Relaxed structures from a DFT study of these cases:
- B on Si's site with added H near the interface of pseudomorphic Si0.75Ge0.25 on Si(001)
- B on Si's site near the interface of pseudomorphic Si0.75Ge0.25 on Si(001)

They can include metastable forms and reference structures, such as a clean host or a free molecule. Learned potentials proposed many of the starting structures, and made any amorphous part.

A periodic cell (BGe30HSi209, charge -2), relaxed in r2SCAN:
241
Lattice="12.174 0 0 0 12.174 0 0 0 32.9198" pbc="T T T"
Si 7.921 0.589 0.684
Si 11.568 1.842 0.691
Si 3.043 3.021 0.709
Si 6.684 4.273 0.684
Ge 10.347 5.466 0.713
Si 1.833 6.674 0.708
Si 5.475 7.916 0.704
Ge 9.125 9.125 0.71
Ge 0.634 10.298 0.689
Si 4.278 11.554 0.71
Ge 0.017 0.015 2.088
Si 3.665 1.204 2.078
Ge 7.315 2.433 2.08
Si 10.972 3.623 2.104
Si 2.411 4.84 2.06
Si 6.109 6.096 2.05
Si 9.752 7.3 2.12
Si 1.233 8.469 2.11
Si 4.861 9.728 2.086
Si 8.477 10.968 2.087
Ge 4.252 5.49 3.437
Si 7.912 6.702 3.436
Si 1.869 0.603 3.466
Si 5.473 1.791 3.46
Si 9.167 3.023 3.476
Si 0.606 4.269 3.459
Si 11.582 7.888 3.477
Si 3.043 9.129 3.467
Si 6.675 10.346 3.461
Ge 10.309 11.561 3.498
Si 3.613 7.312 4.842
Si 7.297 8.509 4.791
Si 10.975 9.703 4.83
Si 2.468 10.967 4.826
Si 6.09 12.171 4.84
Si 9.723 1.238 4.894
Ge 1.212 2.427 4.868
Ge 4.871 3.619 4.877
Ge 8.532 4.871 4.854
Si 0.004 6.07 4.856
Si 7.89 0.637 6.225
Si 1.823 6.679 6.226
Ge 5.481 7.881 6.208
Ge 9.136 9.076 6.205
Ge 0.622 10.364 6.225
Si 4.263 11.612 6.204
Si 11.537 1.823 6.272
Si 3.032 3.046 6.285
Si 6.707 4.25 6.266
Si 10.381 5.462 6.254
Si -0.001 0.025 7.647
Si 3.656 1.222 7.622
Si 7.304 2.436 7.622
Si 10.957 3.647 7.641
Si 2.428 4.874 7.625
Si 6.08 6.049 7.629
Si 9.721 7.245 7.623
Si 1.209 8.495 7.585
Ge 4.882 9.783 7.603
Ge 8.539 10.973 7.617
Si 1.833 0.63 8.994
Si 5.477 1.854 8.983
Si 9.125 3.031 9
Si 0.612 4.266 9.003
Si 4.26 5.445 8.991
Si 7.903 6.649 8.98
Ge 11.555 7.915 9.005
Ge 3.004 9.144 9.003
Si 6.71 10.355 9.005
Si 10.375 11.576 9.028
Ge 6.116 0.028 10.382
Si 9.729 1.213 10.373
Si 1.249 2.454 10.362
Si 4.864 3.646 10.386
Si 8.484 4.843 10.36
Si 0.024 6.075 10.387
Ge 3.657 7.269 10.412
Ge 7.313 8.505 10.383
Si 10.95 9.761 10.415
Si 2.376 10.987 10.379
Ge 10.318 5.512 11.74
Si 7.948 0.632 11.794
Ge 11.586 1.801 11.752
Si 3.04 3.059 11.762
Si 6.685 4.259 11.759
Si 1.806 6.677 11.795
Si 5.496 7.877 11.799
Si 9.135 9.164 11.786
Si 0.605 10.346 11.773
Ge 4.218 11.583 11.769
Si 7.317 2.456 13.134
Si 9.693 7.339 13.146
Si 1.236 8.527 13.128
Si 3.606 1.247 13.151
Ge 10.949 3.664 13.184
Si 2.443 4.869 13.154
Si 6.093 6.065 13.16
Ge 4.878 9.714 13.187
Si 8.527 10.975 13.16
Si 0.007 12.139 13.169
Si 1.825 0.58 14.524
Ge 5.468 1.838 14.531
Si 9.084 3.082 14.547
Si 0.643 4.266 14.527
Si 4.26 5.485 14.53
Si 7.902 6.706 14.533
Ge 11.55 7.952 14.516
Si 10.35 11.566 14.527
Si 3.016 9.11 14.556
Si 6.729 10.361 14.556
Ge 9.715 1.234 15.921
Ge 1.225 2.426 15.922
Si 4.866 3.693 15.928
Si 8.503 4.896 15.923
Ge 0.015 6.079 15.936
Si 3.653 7.3 15.913
Si 7.309 8.526 15.912
Si 10.941 9.777 15.929
Si 2.428 10.947 15.905
Si 6.076 12.158 15.924
Si 7.867 0.609 17.302
Si 11.556 1.849 17.326
Si 3.07 3.071 17.302
Si 6.683 4.289 17.296
Si 10.321 5.474 17.303
Si 1.859 6.71 17.314
Si 5.478 7.924 17.273
Si 9.126 9.135 17.285
Si 0.603 10.365 17.279
Si 4.248 11.558 17.277
Si 3.664 1.226 18.634
Si 7.29 2.449 18.65
Si 4.862 9.737 18.648
Si 8.496 10.959 18.642
Si 12.17 0.009 18.652
Si 10.954 3.676 18.686
Si 2.44 4.881 18.674
Si 6.067 6.109 18.665
Si 9.736 7.311 18.653
Si 1.218 8.539 18.652
Si 1.827 0.642 19.995
Si 5.474 1.832 20.019
Si 9.117 3.05 20.018
Si 0.614 4.306 20.048
Si 7.908 6.705 20.014
Si 11.573 7.905 20.013
Si 3.043 9.124 20.023
Si 6.686 10.344 20.016
Si 10.328 11.583 19.992
Si 4.241 5.507 20.051
Si 10.905 9.738 21.331
Si 2.468 10.991 21.336
Si 6.08 -0.001 21.377
Si 9.729 1.22 21.373
Si 1.217 2.453 21.373
Si 4.867 3.661 21.38
Si 8.517 4.878 21.376
Si 0.036 6.133 21.439
Si 3.604 7.318 21.44
Si 7.3 8.522 21.383
Si 0.528 10.562 22.564
Si 7.907 0.603 22.735
Si 11.557 1.85 22.724
Si 3.04 3.06 22.738
Si 6.697 4.263 22.739
Si 10.348 5.493 22.728
Si 5.475 7.915 22.738
Si 9.128 9.12 22.748
Si 4.262 11.561 22.75
Si 1.79 6.816 22.901
H 0.978 9.304 23.521
Si 12.147 0.044 24.113
Si 3.645 1.222 24.092
Si 7.305 2.43 24.092
Si 10.958 3.668 24.098
Si 2.438 4.887 24.1
Si 6.108 6.093 24.1
Si 9.82 7.319 24.109
Si 4.8 9.703 24.108
Si 8.497 10.944 24.097
B 1.31 8.267 24.289
Si 7.96 6.699 25.444
Si 11.758 7.912 25.365
Si 2.899 9.013 25.368
Si 6.657 10.322 25.446
Si 1.832 0.586 25.459
Si 5.48 1.811 25.452
Si 9.136 3.034 25.451
Si 0.624 4.246 25.461
Si 4.278 5.466 25.459
Si 10.335 11.537 25.46
Si 9.742 1.202 26.812
Si 1.222 2.414 26.813
Si 4.878 3.636 26.813
Si 8.529 4.86 26.809
Si 0.015 6.084 26.799
Si 3.651 7.294 26.799
Si 7.314 8.508 26.806
Si 11.009 9.688 26.763
Si 2.425 10.884 26.763
Si 6.083 12.154 26.808
Si 9.164 9.113 28.136
Si 4.245 11.528 28.14
Si 7.912 0.592 28.166
Si 11.57 1.813 28.174
Si 3.051 3.028 28.17
Si 6.702 4.246 28.17
Si 10.36 5.47 28.159
Si 1.839 6.673 28.17
Si 5.483 7.897 28.156
Si 0.615 10.338 28.16
Si 3.652 1.188 29.516
Si 7.305 2.415 29.53
Si 10.964 3.644 29.532
Si 2.442 4.854 29.534
Si 6.082 6.071 29.524
Si 9.741 7.29 29.517
Si 1.228 8.509 29.522
Si 4.878 9.72 29.514
Si 8.542 10.936 29.512
Si 0.01 12.159 29.528
Si 1.833 0.595 30.891
Si 5.475 1.804 30.888
Si 9.132 3.029 30.887
Si 0.62 4.249 30.894
Si 4.263 5.465 30.898
Si 7.909 6.686 30.876
Si 11.571 7.896 30.873
Si 3.059 9.111 30.884
Si 6.705 10.334 30.871
Si 10.357 11.559 30.883
Si 8.5 4.856 32.232
Si 0.023 6.085 32.243
Si 7.28 8.504 32.236
Si 10.959 9.722 32.217
Si 2.479 10.946 32.238
Si 6.097 12.154 32.249
Si 9.748 1.206 32.254
Si 1.225 2.422 32.254
Si 4.861 3.632 32.257
Si 3.654 7.291 32.264

A periodic cell (BGe30HSi209, charge -1, net moment 1 μB), relaxed in r2SCAN:
241
Lattice="12.174 0 0 0 12.174 0 0 0 32.9198" pbc="T T T"
Si 7.919 0.589 0.684
Si 11.567 1.842 0.692
Si 3.042 3.021 0.709
Si 6.683 4.273 0.684
Ge 10.346 5.466 0.712
Si 1.832 6.675 0.708
Si 5.474 7.916 0.703
Ge 9.124 9.125 0.711
Ge 0.633 10.299 0.69
Si 4.277 11.554 0.709
Ge 0.016 0.015 2.088
Si 3.665 1.204 2.078
Ge 7.314 2.433 2.081
Si 10.971 3.624 2.104
Si 2.41 4.84 2.061
Si 6.108 6.097 2.051
Si 9.752 7.3 2.119
Si 1.233 8.47 2.109
Si 4.861 9.729 2.086
Si 8.476 10.969 2.086
Ge 4.252 5.49 3.438
Si 7.912 6.702 3.436
Si 1.868 0.603 3.467
Si 5.473 1.791 3.461
Si 9.165 3.022 3.476
Si 0.605 4.268 3.459
Si 11.581 7.888 3.477
Si 3.042 9.129 3.466
Si 6.674 10.346 3.461
Ge 10.309 11.561 3.497
Si 3.613 7.312 4.842
Si 7.296 8.51 4.792
Si 10.974 9.703 4.831
Si 2.468 10.967 4.826
Si 6.09 12.171 4.841
Si 9.722 1.237 4.894
Ge 1.212 2.428 4.869
Ge 4.871 3.62 4.877
Ge 8.533 4.871 4.854
Si 0.005 6.071 4.857
Si 7.889 0.636 6.225
Si 1.823 6.679 6.226
Ge 5.48 7.881 6.207
Ge 9.135 9.076 6.205
Ge 0.62 10.364 6.225
Si 4.262 11.611 6.204
Si 11.536 1.822 6.272
Si 3.031 3.046 6.285
Si 6.707 4.249 6.265
Si 10.382 5.461 6.253
Si -0.001 0.024 7.646
Si 3.656 1.222 7.622
Si 7.304 2.436 7.623
Si 10.957 3.647 7.641
Si 2.428 4.874 7.626
Si 6.08 6.05 7.628
Si 9.722 7.246 7.622
Si 1.209 8.495 7.586
Ge 4.882 9.782 7.603
Ge 8.538 10.972 7.617
Si 1.832 0.629 8.994
Si 5.476 1.853 8.984
Si 9.125 3.03 9
Si 0.612 4.266 9.004
Si 4.26 5.444 8.991
Si 7.903 6.649 8.979
Ge 11.554 7.915 9.005
Ge 3.005 9.143 9.003
Si 6.71 10.354 9.005
Si 10.374 11.575 9.027
Ge 6.115 0.027 10.381
Si 9.729 1.212 10.373
Si 1.249 2.453 10.363
Si 4.864 3.645 10.386
Si 8.485 4.844 10.36
Si 0.024 6.075 10.387
Ge 3.658 7.269 10.411
Ge 7.314 8.505 10.382
Si 10.951 9.761 10.415
Si 2.377 10.986 10.379
Ge 10.318 5.511 11.74
Si 7.948 0.631 11.794
Ge 11.586 1.801 11.752
Si 3.041 3.058 11.762
Si 6.685 4.258 11.758
Si 1.806 6.676 11.795
Si 5.497 7.877 11.798
Si 9.136 9.163 11.785
Si 0.605 10.345 11.774
Ge 4.219 11.581 11.768
Si 7.317 2.456 13.133
Si 9.695 7.338 13.146
Si 1.236 8.527 13.129
Si 3.607 1.246 13.151
Ge 10.95 3.663 13.184
Si 2.444 4.868 13.153
Si 6.093 6.065 13.161
Ge 4.878 9.714 13.186
Si 8.527 10.975 13.16
Si 0.007 12.138 13.169
Si 1.825 0.58 14.524
Ge 5.469 1.837 14.531
Si 9.085 3.081 14.547
Si 0.643 4.265 14.527
Si 4.26 5.484 14.53
Si 7.902 6.705 14.534
Ge 11.551 7.95 14.516
Si 10.351 11.565 14.527
Si 3.017 9.11 14.556
Si 6.729 10.361 14.556
Ge 9.716 1.233 15.92
Ge 1.227 2.426 15.922
Si 4.868 3.691 15.927
Si 8.503 4.895 15.923
Ge 0.015 6.078 15.935
Si 3.654 7.3 15.912
Si 7.31 8.526 15.912
Si 10.942 9.777 15.929
Si 2.429 10.947 15.905
Si 6.077 12.158 15.924
Si 7.869 0.608 17.302
Si 11.556 1.849 17.325
Si 3.071 3.07 17.302
Si 6.683 4.288 17.296
Si 10.322 5.473 17.302
Si 1.86 6.709 17.313
Si 5.479 7.923 17.274
Si 9.127 9.134 17.285
Si 0.604 10.364 17.279
Si 4.249 11.557 17.278
Si 3.665 1.226 18.635
Si 7.291 2.449 18.65
Si 4.863 9.737 18.649
Si 8.499 10.958 18.644
Si 12.171 0.009 18.651
Si 10.955 3.675 18.685
Si 2.441 4.881 18.674
Si 6.067 6.109 18.666
Si 9.737 7.31 18.653
Si 1.219 8.539 18.651
Si 1.827 0.642 19.994
Si 5.475 1.832 20.019
Si 9.118 3.05 20.018
Si 0.615 4.305 20.046
Si 7.908 6.705 20.014
Si 11.574 7.904 20.013
Si 3.043 9.123 20.022
Si 6.687 10.344 20.017
Si 10.33 11.583 19.993
Si 4.242 5.507 20.051
Si 10.907 9.737 21.332
Si 2.469 10.991 21.336
Si 6.081 -0.001 21.377
Si 9.729 1.221 21.373
Si 1.218 2.454 21.373
Si 4.867 3.661 21.38
Si 8.518 4.878 21.376
Si 0.036 6.132 21.438
Si 3.605 7.318 21.44
Si 7.301 8.521 21.383
Si 0.532 10.56 22.567
Si 7.908 0.603 22.735
Si 11.557 1.851 22.722
Si 3.04 3.06 22.738
Si 6.698 4.263 22.739
Si 10.349 5.492 22.728
Si 5.475 7.915 22.738
Si 9.129 9.12 22.748
Si 4.262 11.562 22.75
Si 1.79 6.816 22.9
H 0.977 9.305 23.521
Si 12.147 0.045 24.113
Si 3.646 1.223 24.092
Si 7.305 2.431 24.093
Si 10.959 3.669 24.097
Si 2.439 4.887 24.1
Si 6.108 6.093 24.1
Si 9.819 7.319 24.109
Si 4.8 9.704 24.108
Si 8.498 10.945 24.096
B 1.308 8.266 24.287
Si 7.959 6.699 25.444
Si 11.757 7.912 25.365
Si 2.898 9.014 25.367
Si 6.657 10.322 25.446
Si 1.833 0.587 25.459
Si 5.48 1.812 25.451
Si 9.136 3.034 25.451
Si 0.624 4.247 25.461
Si 4.278 5.466 25.459
Si 10.335 11.538 25.459
Si 9.742 1.203 26.813
Si 1.222 2.415 26.814
Si 4.878 3.637 26.812
Si 8.529 4.861 26.809
Si 0.015 6.085 26.8
Si 3.65 7.295 26.799
Si 7.314 8.509 26.805
Si 11.008 9.689 26.764
Si 2.424 10.885 26.763
Si 6.082 12.155 26.807
Si 9.163 9.114 28.136
Si 4.244 11.529 28.14
Si 7.911 0.592 28.166
Si 11.57 1.814 28.175
Si 3.05 3.028 28.17
Si 6.702 4.246 28.17
Si 10.36 5.47 28.159
Si 1.839 6.674 28.171
Si 5.482 7.898 28.154
Si 0.614 10.338 28.161
Si 3.651 1.189 29.516
Si 7.305 2.416 29.53
Si 10.963 3.646 29.532
Si 2.442 4.854 29.534
Si 6.08 6.073 29.523
Si 9.74 7.291 29.517
Si 1.227 8.51 29.523
Si 4.877 9.721 29.514
Si 8.541 10.937 29.512
Si 0.009 12.159 29.528
Si 1.832 0.595 30.891
Si 5.474 1.805 30.888
Si 9.131 3.029 30.888
Si 0.619 4.25 30.894
Si 4.262 5.465 30.898
Si 7.907 6.687 30.875
Si 11.57 7.897 30.873
Si 3.058 9.112 30.884
Si 6.704 10.335 30.871
Si 10.357 11.56 30.883
Si 8.499 4.857 32.232
Si 0.022 6.086 32.243
Si 7.279 8.505 32.236
Si 10.958 9.723 32.218
Si 2.478 10.946 32.238
Si 6.096 12.155 32.249
Si 9.747 1.207 32.255
Si 1.224 2.423 32.254
Si 4.861 3.634 32.257
Si 3.654 7.292 32.264

A periodic cell (BGe30HSi209), relaxed in r2SCAN:
241
Lattice="12.174 0 0 0 12.174 0 0 0 32.9198" pbc="T T T"
Si 7.918 0.591 0.684
Si 11.566 1.843 0.693
Si 3.041 3.023 0.71
Si 6.682 4.275 0.685
Ge 10.344 5.467 0.712
Si 1.831 6.676 0.708
Si 5.472 7.917 0.704
Ge 9.122 9.126 0.712
Ge 0.631 10.3 0.691
Si 4.276 11.555 0.71
Ge 0.015 0.016 2.089
Si 3.664 1.206 2.078
Ge 7.312 2.435 2.082
Si 10.97 3.625 2.104
Si 2.409 4.842 2.061
Si 6.107 6.099 2.052
Si 9.751 7.301 2.119
Si 1.232 8.472 2.108
Si 4.86 9.73 2.087
Si 8.475 10.971 2.086
Ge 4.25 5.491 3.439
Si 7.911 6.703 3.437
Si 1.866 0.603 3.467
Si 5.471 1.792 3.461
Si 9.164 3.023 3.477
Si 0.604 4.269 3.46
Si 11.581 7.889 3.476
Si 3.042 9.13 3.466
Si 6.673 10.348 3.461
Ge 10.308 11.562 3.497
Si 3.614 7.314 4.842
Si 7.296 8.511 4.792
Si 10.974 9.704 4.831
Si 2.467 10.968 4.827
Si 6.089 12.172 4.841
Si 9.722 1.238 4.894
Ge 1.212 2.429 4.869
Ge 4.87 3.621 4.877
Ge 8.533 4.873 4.854
Si 0.005 6.072 4.857
Si 7.888 0.637 6.226
Si 1.823 6.68 6.227
Ge 5.48 7.882 6.207
Ge 9.135 9.077 6.205
Ge 0.62 10.364 6.225
Si 4.262 11.612 6.204
Si 11.536 1.822 6.272
Si 3.031 3.046 6.285
Si 6.707 4.25 6.264
Si 10.382 5.462 6.253
Si -0.001 0.025 7.646
Si 3.656 1.223 7.623
Si 7.303 2.437 7.623
Si 10.958 3.648 7.641
Si 2.429 4.875 7.626
Si 6.081 6.051 7.628
Si 9.722 7.247 7.622
Si 1.209 8.497 7.586
Ge 4.882 9.783 7.603
Ge 8.538 10.973 7.617
Si 1.832 0.63 8.994
Si 5.476 1.853 8.984
Si 9.125 3.031 9
Si 0.612 4.266 9.004
Si 4.261 5.445 8.991
Si 7.904 6.649 8.979
Ge 11.554 7.915 9.005
Ge 3.006 9.144 9.003
Si 6.71 10.355 9.005
Si 10.375 11.575 9.027
Ge 6.116 0.027 10.381
Si 9.73 1.213 10.373
Si 1.25 2.454 10.364
Si 4.866 3.646 10.385
Si 8.486 4.845 10.359
Si 0.024 6.077 10.388
Ge 3.659 7.27 10.41
Ge 7.315 8.505 10.381
Si 10.952 9.762 10.414
Si 2.378 10.986 10.378
Ge 10.319 5.511 11.739
Si 7.949 0.631 11.793
Ge 11.587 1.801 11.752
Si 3.043 3.057 11.762
Si 6.686 4.259 11.757
Si 1.808 6.677 11.795
Si 5.497 7.877 11.797
Si 9.136 9.163 11.784
Si 0.606 10.346 11.773
Ge 4.221 11.581 11.767
Si 7.319 2.457 13.133
Si 9.696 7.339 13.146
Si 1.237 8.528 13.129
Si 3.61 1.245 13.152
Ge 10.951 3.664 13.183
Si 2.445 4.869 13.152
Si 6.094 6.066 13.162
Ge 4.879 9.715 13.186
Si 8.528 10.975 13.16
Si 0.009 12.139 13.168
Si 1.826 0.581 14.524
Ge 5.472 1.836 14.531
Si 9.087 3.081 14.546
Si 0.644 4.265 14.526
Si 4.261 5.484 14.529
Si 7.903 6.706 14.534
Ge 11.552 7.95 14.514
Si 10.352 11.565 14.526
Si 3.019 9.11 14.555
Si 6.729 10.361 14.556
Ge 9.718 1.234 15.919
Ge 1.228 2.427 15.922
Si 4.869 3.69 15.925
Si 8.504 4.896 15.921
Ge 0.016 6.078 15.933
Si 3.656 7.3 15.911
Si 7.311 8.527 15.911
Si 10.943 9.776 15.927
Si 2.431 10.947 15.905
Si 6.08 12.157 15.925
Si 7.874 0.607 17.304
Si 11.557 1.851 17.323
Si 3.072 3.068 17.303
Si 6.684 4.287 17.294
Si 10.324 5.473 17.3
Si 1.861 6.708 17.311
Si 5.48 7.922 17.273
Si 9.13 9.134 17.284
Si 0.606 10.364 17.277
Si 4.25 11.557 17.278
Si 12.171 0.01 18.647
Si 3.667 1.226 18.637
Si 7.292 2.449 18.65
Si 1.22 8.539 18.647
Si 4.865 9.737 18.649
Si 8.502 10.956 18.647
Si 10.956 3.676 18.683
Si 2.443 4.881 18.672
Si 6.069 6.108 18.666
Si 9.738 7.309 18.653
Si 1.825 0.644 19.991
Si 5.476 1.834 20.02
Si 9.119 3.052 20.016
Si 0.615 4.306 20.042
Si 4.243 5.507 20.049
Si 7.908 6.704 20.013
Si 11.577 7.904 20.01
Si 3.043 9.122 20.017
Si 6.689 10.344 20.018
Si 10.332 11.585 19.993
Si 10.909 9.734 21.335
Si 2.474 10.99 21.335
Si 6.083 0 21.376
Si 9.726 1.223 21.372
Si 1.219 2.456 21.372
Si 4.868 3.663 21.38
Si 8.518 4.877 21.375
Si 0.034 6.13 21.436
Si 3.606 7.319 21.438
Si 7.301 8.521 21.382
Si 0.54 10.552 22.579
Si 7.908 0.604 22.737
Si 11.556 1.853 22.719
Si 3.04 3.063 22.737
Si 6.697 4.264 22.738
Si 10.349 5.49 22.728
Si 5.474 7.916 22.738
Si 9.127 9.121 22.75
Si 4.263 11.566 22.751
Si 1.789 6.816 22.894
H 0.962 9.305 23.507
Si 12.147 0.047 24.117
Si 3.646 1.227 24.093
Si 7.305 2.433 24.094
Si 10.96 3.668 24.096
Si 2.439 4.889 24.102
Si 6.107 6.094 24.099
Si 9.814 7.317 24.109
Si 4.8 9.706 24.108
Si 8.496 10.946 24.097
B 1.302 8.268 24.282
Si 7.955 6.7 25.445
Si 11.749 7.915 25.365
Si 2.895 9.022 25.363
Si 6.655 10.324 25.447
Si 1.834 0.591 25.459
Si 5.479 1.815 25.453
Si 9.136 3.034 25.451
Si 0.623 4.249 25.461
Si 4.278 5.467 25.459
Si 10.331 11.539 25.46
Si 9.741 1.206 26.815
Si 1.22 2.418 26.817
Si 4.877 3.639 26.814
Si 8.528 4.862 26.81
Si 0.015 6.087 26.802
Si 3.644 7.296 26.796
Si 7.311 8.511 26.805
Si 11.005 9.692 26.767
Si 2.421 10.888 26.765
Si 6.08 12.157 26.808
Si 9.159 9.116 28.137
Si 4.242 11.531 28.141
Si 7.909 0.594 28.167
Si 11.568 1.816 28.177
Si 3.049 3.03 28.172
Si 6.7 4.248 28.171
Si 10.357 5.473 28.16
Si 1.837 6.677 28.173
Si 5.476 7.901 28.152
Si 0.612 10.339 28.163
Si 3.649 1.191 29.517
Si 7.303 2.419 29.531
Si 10.962 3.649 29.532
Si 2.441 4.856 29.535
Si 6.077 6.076 29.521
Si 9.738 7.294 29.518
Si 1.225 8.512 29.524
Si 4.875 9.722 29.515
Si 8.539 10.94 29.513
Si 0.008 12.161 29.53
Si 1.831 0.596 30.892
Si 5.473 1.807 30.889
Si 9.13 3.032 30.888
Si 0.618 4.252 30.894
Si 4.261 5.467 30.899
Si 7.904 6.689 30.875
Si 11.567 7.899 30.875
Si 3.057 9.113 30.885
Si 6.702 10.336 30.872
Si 10.354 11.561 30.884
Si 8.496 4.859 32.233
Si 0.02 6.088 32.245
Si 7.278 8.506 32.237
Si 10.956 9.725 32.221
Si 2.477 10.948 32.239
Si 6.094 12.156 32.249
Si 9.746 1.209 32.256
Si 1.223 2.425 32.255
Si 4.859 3.636 32.258
Si 3.652 7.293 32.265
